{"compound": "monoclinic Hf0.5Zr0.5O2 of space group P21/c doped with Y (12.5% of cation sites) and Ti (6.25% of cation sites), compensated by vacancies on 3.12% of O sites", "system": "zero stress, one Hf13Zr13Y4Ti2O62 special quasirandom structure (SQS)", "method": "DFT (PBEsol)", "⟨ε^S⟩, static relative permittivity": 20.1, "lowest principal static κ at fixed strain": 16.2, "intermediate principal static κ at fixed strain": 20.7, "greatest principal value of the static relative permittivity tensor at zero strain change": 23.2}
{"compound": "Ca-alloyed BaZrO3 perovskite with 2 Ca on the Ba sublattice per 8 formula units", "system": "one quasi-random cell, stress-free, space group Pmm2, pseudocubic axes a ≤ b ≤ c, single domain at 0 K and fixed strain", "method": "r²SCAN+rVV10 with PBEsol's Born charges and ε∞", "remark": "this method missed its lab check; the perovskite cell's tilts and polarity may come from its cation order; the cell is polar, so this may be a frozen ferroelectric's response", "orientationally averaged static dielectric constant": 48.0, "a-axis static dielectric constant": 52.8, "total (electronic + ionic) dielectric constant along b": 44.6, "c-axis static κ": 46.7}
{"compound": "monoclinic (P21/c) ZrO2 with Sc on 3.12% of the cation sites and Ta on 3.12% of the cation sites", "system": "stress-free, one quasi-random Zr30ScTaO64 cell", "method": "r²SCAN+rVV10", "⟨ε^S⟩, static relative permittivity": 19.9, "lowest principal static κ at fixed strain": 16.2, "intermediate principal static κ at fixed strain": 20.9, "greatest principal value of the static relative permittivity tensor at zero strain change": 22.7}
{"compound": "polar Pca2₁ phase of HfO2 with 3.12 cat.% Ca and compensating vacancies on 1.56% of O sites", "system": "(111) layer biaxially strained by +2%, one Hf31CaO63 quasirandom cell, no configurational averaging", "method": "r2SCAN meta-GGA", "remark": "not checked against measurements", "⟨ε^S⟩, static relative permittivity": 24.2, "clamped out-of-plane dielectric constant of the film (static)": 22.5, "one third of the trace of the optical dielectric tensor": 4.63, "static dielectric constant along the long a axis at fixed strain": 20.4, "b-axis static k value at fixed strain": 26.0, "static dielectric tensor component ε_33 at fixed strain, with 3 along the polar axis c": 26.1}
{"compound": "anatase polymorph of TiO2 with 1 Be and 2 Ta incorporated substitutionally at Ti sites for every 16 formula units", "system": "minimum-energy configuration among those examined, no residual stress, sp. gr. P1, anatase parent-cell axes (a ≤ b), monodomain at constant strain and 0 K", "method": "r²SCAN+rVV10 with PBEsol's Born charges and ε∞", "remark": "this method missed its lab check; the cell is polar, so this may be a frozen ferroelectric's response", "orientationally averaged static dielectric constant": 45.0, "a-axis static dielectric constant": 51.3, "total (electronic + ionic) dielectric constant along b": 59.4, "c-axis static κ": 24.4}
{"compound": "europium-doped tetragonal Hf0.5Zr0.5O2 (space group P42/nmc) with Eu on 18.8% of its cation sites and compensating vacancies on 4.69% of its O sites", "system": "zero stress, one Hf13Zr13Eu6O61 special quasirandom structure (SQS)", "method": "r2SCAN meta-GGA", "remark": "the same calculation in r2SCAN+rVV10 missed its lab check; the tetragonal cell is distorted, and is tetragonal only on average; nearer to cubic than to tetragonal", "⟨ε^S⟩, static relative permittivity": 32.6, "lowest principal static κ at fixed strain": 28.5, "intermediate principal static κ at fixed strain": 32.2, "greatest principal value of the static relative permittivity tensor at zero strain change": 37.0}
{"compound": "perovskite SrTiO3 with 3 Ba for Sr in 4 formula units", "system": "lowest arrangement found, (001) film at +3% biaxial strain, space group Pmm2, pseudocubic axes a ≤ b, single domain at 0 K and fixed strain", "method": "r²SCAN+rVV10 with PBEsol's Born charges and ε∞", "remark": "this method missed its lab check; for one orientation of the dopants; the cell is polar, so this may be a frozen ferroelectric's response; omits the quantum motion that keeps real SrTiO3 non-polar", "orientationally averaged static dielectric constant": 42.6, "out-of-plane static dielectric constant": 69.9, "a-axis static dielectric constant": 28.9, "total (electronic + ionic) dielectric constant along b": 28.9, "c-axis static κ": 69.9}
{"compound": "perovskite CaTiO3 with 1 Ti for Ca and 1 Ca vacancy in 8 formula units", "system": "lowest arrangement found, stress-free, space group Pmm2, pseudocubic axes a ≤ b ≤ c, single domain at 0 K and fixed strain", "method": "DFT-LDA", "remark": "the same calculation in r2SCAN+rVV10 missed its lab check; a very soft mode makes the permittivity uncertain along one axis; the cell is polar, so this may be a frozen ferroelectric's response; r2SCAN+rVV10 overestimates undoped CaTiO3's permittivity", "orientationally averaged static dielectric constant": 93.9, "a-axis static dielectric constant": 167, "total (electronic + ionic) dielectric constant along b": 83.4, "c-axis static κ": 31.6}
{"compound": "Ca-alloyed SrZrO3 perovskite with 6 Ca on the Sr sublattice per 8 formula units", "system": "single quasirandom supercell, lattice fixed at its zero-stress parameters, P21/m phase, a ≤ b ≤ c in pseudocubic notation, single-domain state at 0 K", "method": "DFT-LDA", "remark": "the same calculation in r2SCAN+rVV10 missed its lab check", "orientationally averaged static dielectric constant": 34.5, "a-axis static dielectric constant": 44.8, "total (electronic + ionic) dielectric constant along b": 31.7, "c-axis static κ": 26.9}
{"compound": "tetragonal (P42/nmc) Hf0.5Zr0.5O2 with Cr on 12.5% of the cation sites and compensating vacancies on 3.12% of the O sites", "system": "stress-free, one quasi-random Hf14Zr14Cr4O62 cell", "method": "r2SCAN meta-GGA", "remark": "the same calculation in r2SCAN+rVV10 missed its lab check; the tetragonal cell is distorted, and is tetragonal only on average", "⟨ε^S⟩, static relative permittivity": 32.1, "lowest principal static κ at fixed strain": 21.4, "intermediate principal static κ at fixed strain": 36.7, "greatest principal value of the static relative permittivity tensor at zero strain change": 38.3}
{"compound": "(111) SrTiO3/BaZrO3 perovskite SL", "system": "3 and 1 cation planes in turn, stress-free, space group P1, pseudocubic axes a ≤ b ≤ c, single domain at 0 K and fixed strain", "method": "DFT (PBEsol)", "remark": "the same calculation in r2SCAN+rVV10 missed its lab check; functionals disagree on how polar it is; the cell is polar, so this may be a frozen ferroelectric's response; its symmetry isn't settled; omits the quantum motion that keeps real SrTiO3 non-polar", "orientationally averaged static dielectric constant": 413, "static ε_r normal to the layers": 194, "a-axis static dielectric constant": 419, "total (electronic + ionic) dielectric constant along b": 356, "c-axis static κ": 463}
{"compound": "Pca2₁ ZrO2 with 6.25% Ti on the cation sites", "system": "(111) layer biaxially strained by +3%, one Zr30Ti2O64 quasirandom cell, no configurational averaging", "method": "DFT-LDA", "remark": "not checked against measurements", "⟨ε^S⟩, static relative permittivity": 35.5, "clamped out-of-plane dielectric constant of the film (static)": 37.3, "one third of the trace of the optical dielectric tensor": 5.58, "static dielectric constant along the long a axis at fixed strain": 24.3, "b-axis static k value at fixed strain": 37.5, "static dielectric tensor component ε_33 at fixed strain, with 3 along the polar axis c": 44.6}
{"compound": "polar Pca2₁ phase of HfO2 with 6.25 cat.% Nd and compensating vacancies on 1.56% of O sites", "system": "(111) layer biaxially strained by +2%, one Hf30Nd2O63 quasirandom cell, no configurational averaging", "method": "DFT-LDA", "remark": "not checked against measurements", "⟨ε^S⟩, static relative permittivity": 24.7, "clamped out-of-plane dielectric constant of the film (static)": 23.3, "one third of the trace of the optical dielectric tensor": 5.11, "static dielectric constant along the long a axis at fixed strain": 20.9, "b-axis static k value at fixed strain": 26.2, "static dielectric tensor component ε_33 at fixed strain, with 3 along the polar axis c": 26.9}
{"compound": "gallium-doped tetragonal Hf0.5Zr0.5O2 (space group P42/nmc) with Ga on 12.5% of its cation sites and compensating vacancies on 3.12% of its O sites", "system": "polar-phase (111) in-plane lattice, ε_∥ = -2%, this phase in its lowest-energy epitaxial orientation, single quasirandom Hf14Zr14Ga4O62 supercell", "method": "DFT-LDA", "remark": "the same calculation in r2SCAN+rVV10 missed its lab check; the tetragonal cell is distorted, and is tetragonal only on average; linear only in small fields", "⟨ε^S⟩, static relative permittivity": 25.0, "clamped static out-of-plane κ for a fourfold axis about 55° to the film normal": 26.4, "lowest principal static κ at fixed strain": 23.2, "intermediate principal static κ at fixed strain": 24.2, "greatest principal value of the static relative permittivity tensor at zero strain change": 27.7}
{"compound": "polar orthorhombic (Pca21) ZrO2 with La on 6.25% of the cation sites and compensating vacancies on 1.56% of the O sites", "system": "(111) film at 0% biaxial strain, one quasi-random Zr30La2O63 cell", "method": "r2SCAN meta-GGA", "remark": "not checked against measurements", "⟨ε^S⟩, static relative permittivity": 27.2, "clamped out-of-plane dielectric constant of the film (static)": 27.4, "one third of the trace of the optical dielectric tensor": 4.98, "static dielectric constant along the long a axis at fixed strain": 23.0, "b-axis static k value at fixed strain": 28.5, "static dielectric tensor component ε_33 at fixed strain, with 3 along the polar axis c": 30.0}
{"compound": "tetragonal P42/nmc phase of HfO2 with Gd (12.5% of cation sites) and Ce (6.25% of cation sites), charge-balanced by vacancies on 3.12% of the O sublattice", "system": "zero stress, one Hf26Gd4Ce2O62 special quasirandom structure (SQS)", "method": "DFT (PBEsol)", "remark": "the same calculation in r2SCAN+rVV10 missed its lab check; the tetragonal cell is distorted, and is tetragonal only on average", "⟨ε^S⟩, static relative permittivity": 29.6, "lowest principal static κ at fixed strain": 27.4, "intermediate principal static κ at fixed strain": 28.6, "greatest principal value of the static relative permittivity tensor at zero strain change": 32.7}
{"compound": "P21/c Hf0.5Zr0.5O2 with 6.25% of the cations replaced by Ca, charge-balanced by O vacancies at 3.12% site concentration", "system": "polar-phase (001) in-plane lattice, ε_∥ = -2%, this phase in its lowest-energy epitaxial orientation, single quasirandom Hf15Zr15Ca2O62 supercell", "method": "r²SCAN+rVV10", "remark": "not checked against measurements", "⟨ε^S⟩, static relative permittivity": 17.3, "static relative permittivity perpendicular to the film plane, strain held fixed, long axis along the normal and twofold axis lying in the plane": 15.2, "one third of the trace of the optical dielectric tensor": 4.64, "lowest principal static κ at fixed strain": 14.8, "intermediate principal static κ at fixed strain": 18.0, "greatest principal value of the static relative permittivity tensor at zero strain change": 18.9}
{"compound": "monoclinic P21/c HfO2 co-doped with Ba (3.12%) and Nb (6.25%) on the cation sublattice", "system": "zero stress, one Hf29Nb2BaO64 special quasirandom structure (SQS)", "method": "DFT-LDA", "⟨ε^S⟩, static relative permittivity": 18.9, "lowest principal static κ at fixed strain": 15.1, "intermediate principal static κ at fixed strain": 19.9, "greatest principal value of the static relative permittivity tensor at zero strain change": 21.8}
{"compound": "TiO2 (anatase, 8 f.u.) with Lu on 1 of the Ti sites and 1 H in interstitial positions", "system": "Cm symmetry, lowest in energy of the configurations tested, zero-stress cell, axes as in ideal anatase (a ≤ b), single domain at constant strain and 0 K", "method": "r²SCAN+rVV10 with PBEsol's Born charges and ε∞", "remark": "this method missed its lab check; the cell is polar, so this may be a frozen ferroelectric's response", "orientationally averaged static dielectric constant": 47.9, "a-axis static dielectric constant": 45.4, "total (electronic + ionic) dielectric constant along b": 75.1, "c-axis static κ": 23.3}
{"compound": "P21/c Hf0.5Zr0.5O2 with 6.25% of the cations replaced by La, charge-balanced by O vacancies at 1.56% site concentration", "system": "polar-phase (001) in-plane lattice, ε_∥ = +1%, this phase in its lowest-energy epitaxial orientation, single quasirandom Hf15Zr15La2O63 supercell", "method": "r2SCAN meta-GGA", "remark": "not checked against measurements", "⟨ε^S⟩, static relative permittivity": 20.5, "static relative permittivity perpendicular to the film plane, strain held fixed, long axis along the normal and twofold axis lying in the plane": 17.3, "one third of the trace of the optical dielectric tensor": 4.71, "lowest principal static κ at fixed strain": 17.0, "intermediate principal static κ at fixed strain": 22.1, "greatest principal value of the static relative permittivity tensor at zero strain change": 22.5}
{"compound": "rutile-type TiO2 with 1 Ca on the Ti sublattice and 2 F on the O sublattice per 8-formula-unit cell", "system": "lowest-energy configuration found, relaxed to zero stress, space group P1, ideal rutile axes with a ≤ b, single domain at 0 K and constant strain", "method": "r²SCAN+rVV10 with PBEsol's Born charges and ε∞", "remark": "this method missed its lab check; undoped rutile TiO2 comes out much too soft", "orientationally averaged static dielectric constant": 68.7, "a-axis static dielectric constant": 69.5, "total (electronic + ionic) dielectric constant along b": 66.5, "c-axis static κ": 70.2}
{"compound": "tetragonal (P42/nmc) Hf0.5Zr0.5O2 with Ce on 6.25% of the cation sites", "system": "clamped to the polar phase's (111) plane at +1% biaxial strain, in its own lowest orientation, one quasi-random Hf15Zr15Ce2O64 cell", "method": "DFT-LDA", "remark": "the same calculation in r2SCAN+rVV10 missed its lab check; functionals disagree widely", "⟨ε^S⟩, static relative permittivity": 51.7, "clamped static out-of-plane κ for a fourfold axis about 55° to the film normal": 37.9, "lowest principal static κ at fixed strain": 20.4, "intermediate principal static κ at fixed strain": 52.5, "greatest principal value of the static relative permittivity tensor at zero strain change": 82.3}
{"compound": "tetragonal P42/nmc phase of Hf0.5Zr0.5O2 with La (6.25% of cation sites) and Sc (6.25% of cation sites), charge-balanced by vacancies on 3.12% of the O sublattice", "system": "zero stress, one Hf14Zr14La2Sc2O62 special quasirandom structure (SQS)", "method": "HSE06 hybrid DFT", "remark": "the same calculation in r2SCAN+rVV10 missed its lab check; the tetragonal cell is distorted, and is tetragonal only on average", "⟨ε^S⟩, static relative permittivity": 31.7, "lowest principal static κ at fixed strain": 22.3, "intermediate principal static κ at fixed strain": 33.1, "greatest principal value of the static relative permittivity tensor at zero strain change": 39.6}
{"compound": "perovskite-phase SrTiO3", "system": "(111) film clamped to the lattice of SrRuO3, space group Cc, pseudocubic axes a ≤ b ≤ c, single domain at 0 K and fixed strain", "method": "r²SCAN+rVV10 with PBEsol's Born charges and ε∞", "remark": "this method missed its lab check; functionals disagree over twofold along one direction; functionals disagree on whether it's polar; the cell is polar, so this may be a frozen ferroelectric's response; omits the quantum motion that keeps real SrTiO3 non-polar", "orientationally averaged static dielectric constant": 500, "out-of-plane static dielectric constant": 242, "a-axis static dielectric constant": 487, "total (electronic + ionic) dielectric constant along b": 510, "c-axis static κ": 510}